niobium tungsten oxide (NbWO4) (Pmn21, orthorhombic)
functional: r2SCAN meta-GGA
unit cell dimension a: 2.779 Å
b: 9.946 Å
lattice parameter c: 4.965 Å
density ρ: 8.246 g/cc
avg. NN distance rNN: 1.985 Å
minimum first-shell coordination distance d_min of O: 1.962 Å

ZrMo3Si2Ge2 (Pmm2, orthorhombic), pressurized to 12 GPa
functional: DFT (PBE)
density ρ: 7.928 g/cc
avg. NN distance rNN: 2.565 Å
avg. NN distance at the Mo site (12 neighbors): 2.793 Å